Computed values

AgCuF₈Rb₂ (space group Immm)
functional: r2SCAN
electron density of states mass: 39 m_e
effective density of conduction states at 300 K: 6.2e+21 per cm³
distance to the next conduction band: 0.08 eV
hole mass: 4.6 m_e
hole density of states mass: 7.6 m_e
effective density of valence states at 300 K: 5.3e+20 per cm³

AsCl₁₅Zr₆ (space group Im3̄m)
functional: r2SCAN
calculated least direct gap: 1.50 eV